Simulation summary

[DFT-HSE06] vacant O site near the boundary between non-crystalline Al2O3 and non-crystalline InGaZn4O7, site in the amorphous InGaZn4O7 film, 6.4 Å off interface 1, bonds to 1 gallium, 1 indium and 2 zinc (remark: one site in one model; a metastable level; the glass itself may hold the carrier; this method missed its lab check; includes rebonding): vertical defect level above the valence band edge of amorphous InGaZn4O7, charge state +1 to 0 = 2.76 eV, E_relax after vertical transition (+1 → 0) = 0.96 eV, vertical defect level above the valence band edge of amorphous InGaZn4O7, charge state 0 to +1 = 0.72 eV, E_relax after vertical transition (0 → +1) = 1.07 eV, mass-weighted displacement ΔQ between charge states +1 and 0 = 6.1 amu^½ Å
[DFT-HSE06] vacant O site near the boundary between non-crystalline HfO2 and non-crystalline InGaZn4O7, 2.7 Å from interface 1 in a-InGaZn4O7, coordinated by 1 Ga and 3 Zn (remark: one site in one model; one charge is only metastable; includes a wider rearrangement of the stack; not converged with the cell's size; a lower structure may be missing; this method missed its lab check; includes rebonding): vertical defect level above the valence band edge of amorphous InGaZn4O7, charge state +1 to +2 = 1.62 eV, E_relax after vertical transition (+1 → +2) = 1.97 eV, mass-weighted displacement ΔQ between charge states +2 and +1 = 17.3 amu^½ Å